DFT results

With r2SCAN+rVV10, we obtain for a Si atom (in C5H13O2Si; bonded to 2 O and C, and to W of the surface) of reacted Si(nPr)(OMe)3 (split into C5H13O2Si (on W) and CH3O (on W)) on bare W(110) (coverage 0.67 per nm²) (remark: other products may be lower) an internuclear distance of the silicon-oxygen bond of 1.74 Å, an internuclear distance of the silicon-carbon bond of 1.88 Å, a d(Si–W_surf) of 2.52 Å and a vertical distance above the highest heavy atom of the adsorbate-free surface of 2.2 Å.
Calculations on a surface Si atom (bonded to O and 2 Si, and to I of the adsorbate; 0.8 Å below the adsorbate-free surface's top heavy atom) beside reacted HI (split into I (on Si) and H (on Si)) on Si(100)-(2×1), with one OH and one H on each dimer, and every OH on the same side of the row (coverage 0.85 per nm²) with r2SCAN+rVV10 (remark: the surface is metastable, as it has a lower form; other products may be lower) yield an internuclear distance of the silicon-oxygen bond of 1.65 Å, a shortest Si–Si bond length of 2.40 Å, a max. Si-Si bond distance of 2.41 Å and a silicon–iodine bond distance to the adsorbate of 2.53 Å.